Computed values

MoCo4 [I4/m] by DFT-PBEsol → mean density of states in a window of roughly ±0.2 eV centred on EF 1.302 states/eV per atom, spin polarisation in the vicinity of the Fermi level -21.25 %, G_Hill 120.1 GPa, isotropic Young's modulus in the Voigt–Reuss–Hill (VRH) scheme 310.6 GPa, c11 375.4 GPa, c12 158.5 GPa
Fe2P2O7 [C2/m] by DFT-PBEsol → lowest zone-center optical phonon frequency (negative if imaginary) 54.44 cm-1
Cl5CsMgRb2 [Immm, No. 71] by DFT-PBEsol → me* 0.41 m₀
Mo5W [C2/m, No. 12] by DFT-PBEsol (remark: without LO-TO splitting) → maximum zone-center phonon frequency (no LO-TO splitting) 269 cm-1
AuZnZr [P63/mmc, No. 194] by PET-OMat-S (machine-learned potential) → compression modulus 118 GPa
CN3V2W2 [Pm, No. 6] by hybrid DFT (HSE06) (remark: doubtful: it includes the strain energy of another functional's geometry) → formation energy from the elements -0.46 eV per atom
CInTiW [P-6m2, No. 187] by DFT-PBEsol → ρ(300 K) 38.9 uOhm cm
CaCoMnP2 [I-4m2, No. 119] by hybrid DFT (HSE06) → calculated band gap 0.00 eV